Task: estimate the r2SCAN result for IrPt (P4/mmm) (remark: doubtful: it includes the strain energy of another functional's geometry).
Answer: enthalpy of mixing ΔH_mix with respect to pure Fm-3m platinum and Fm-3m iridium 117.5 meV/atom